DFT results

DFT-PBEsol predicts that YbRh2Ge2 (P4/nmm) has a volume of 17.3 Å³ per atom.